DFT results

When Br4In3Tl (Pmm2) is calculated with optB86b-vdW, the volume is 32 Å³/atom.